crystal & space group & method & formation energy [eV/atom] \\
\hline
L1₁-ordered CuPt & - & DFT (PBEsol) & -0.15 \\
tetragonal TaSbO5 & I4mm & r2SCAN meta-GGA & -2.09 \\